| Crystal | Space group | System | Theory | Remark | Isotropic hyperfine parameter a for ²⁷Al [MHz] | ²⁷Al anisotropic hyperfine constant b (A∥ = a + 2b) [MHz] |
|---|---|---|---|---|---|---|
| α-Al₂O₃ | - | Ag_{Al} center, charge +1, spin 1/2, about C1 symmetry, nucleus: Al with 6 O at 1.82 to 1.99 Å, 2.85 Å from the atom with the most spin | PBEsol on HSE06 geometries | the isotropic part lacks core polarization | -6.54 | 0.41 |
| wurtzite AlN | P6₃mc, hexagonal | Zn_{Al}-Ti_{Al} pair, charge +1, spin 1/2, about Cs symmetry, nucleus: Al with 4 N at 1.87 to 1.90 Å, 1.9 Å from the atom with the most spin, mean of 2 alike | hybrid DFT (HSE06) | the isotropic part lacks core polarization | -23.7 | 0.93 |